GaAl₃P₂As₂ in Pm
functional: MACE-MPA-0 (machine-learned potential)
E_form: -0.51 eV/atom

CrCsP₂Te₇ in C2
functional: SCAN
remark: doubtful: it includes the strain energy of another functional's geometry
E_form: -0.21 eV/atom

Fe₃MnLi₄As₄O₁₆ in Pm
functional: DFT-r2SCAN
remark: not the ground state
E_form: -1.70 eV/atom

NbLiO₃ in C2/m
functional: DFT (LDA)
E_form: -2.89 eV/atom
expt.: NbLiO3 (R3c): formation enthalpy = -1338 kJ/mol, or -2.774 eV/atom

CoPtOSe in R3m
functional: revPBE
remark: doubtful: it includes the strain energy of another functional's geometry
E_form: -0.14 eV/atom

BiSbSeTe2 in P2/m
functional: PET-OMat-S+D3(BJ) (machine-learned potential)
E_form: -0.25 eV/atom

Ba2SnPbZr4O12 in Amm2
functional: SCAN
remark: doubtful: it includes the strain energy of another functional's geometry
E_form: -3.20 eV/atom

Al₂Ga₂InSc₃O₁₂ in R3
functional: PW91
remark: doubtful: it includes the strain energy of another functional's geometry
E_form: -2.77 eV/atom

Cs₄Sb₃As₂P in Cm
functional: DFT (LDA)
remark: doubtful: it includes the strain energy of another functional's geometry
E_form: -0.36 eV/atom

SnSi₅C₆ in P3m1
functional: PET-MAD-S 1.6 (machine-learned potential)
E_form: -0.06 eV/atom

Bi₃SbS₂Te₄ in Cm, two-dimensional crystal, 1 layer thick
functional: SevenNet-0+D3(BJ) (machine-learned potential)
E_form: -0.22 eV/atom

PtSn₃Se₈ in C2/m, two-dimensional crystal, 1 layer thick
functional: LAK
remark: doubtful: it includes the strain energy of another functional's geometry
E_form: -0.34 eV/atom

NbTa₇C₂N₂ in Pm
functional: DFT-r2SCAN
E_form: -0.83 eV/atom

Al₄PSb₂As in I4̄
functional: MACE-MPA-0 (machine-learned potential)
E_form: -0.33 eV/atom

AuPtAg in C2/c
functional: DFT-PBEsol
E_form: 0.01 eV/atom

InSc₅Y₂N₈ in C222
functional: DFT-PBEsol
E_form: -1.71 eV/atom

PdPtSi in P6̄2m
functional: DFT-r2SCAN
remark: doubtful: it includes the strain energy of another functional's geometry
E_form: -0.73 eV/atom

Pt₄ZrLu in C2/m
functional: DFT-PBE
E_form: -0.94 eV/atom

eta-Sn₄Au in Ccce
functional: TPSS
remark: doubtful: it includes the strain energy of another functional's geometry
E_form: -0.13 eV/atom
expt.: Sn4Au (η, Aea2): formation enthalpy = -38.7 kJ/mol (273 K)

CrVBr₅Cl, two-dimensional crystal
functional: MS2
remark: doubtful: it includes the strain energy of another functional's geometry
E_form: -1.19 eV/atom

Ga₇AlSrBa in Cm
functional: PBE+D3(BJ)
remark: doubtful: it includes the strain energy of another functional's geometry
E_form: -0.44 eV/atom

MoTaSe₄ in Cm
functional: r2SCAN+rVV10
remark: doubtful: it includes the strain energy of another functional's geometry
E_form: -0.83 eV/atom

Rh₃Te₂ in Cmcm
functional: DFT-PBEsol
E_form: -0.27 eV/atom

Sr2HfTiO6 in P4/mmm
functional: LAK
remark: doubtful: it includes the strain energy of another functional's geometry
E_form: -3.61 eV/atom